Computed values

GaN (P63mc) with Ti on 6.25% of the Ga sites (2.7×10²¹ cm⁻³), periodic array of neutral dopants, at the undoped r2SCAN lattice, site symmetry m, no spin-orbit coupling / r²SCAN (remark: not checked against measurements; another form is close in energy, and other methods may prefer it; dopant states pin the Fermi level, so the carrier count is an estimate) / mean energy of the second-lowest majority-spin Ti d level in the conduction band (above the valence band edge): 4.54 eV / bottom of the second-lowest majority-spin Ti d level in the conduction band (above the valence band edge): 4.04 eV / top of the second-lowest majority-spin Ti d level in the conduction band (above the valence band edge): 5.19 eV / filling of the second-lowest majority-spin Ti d level in the conduction band: 0.0 % / share on Ti of the second-lowest majority-spin Ti d level in the conduction band: 56 %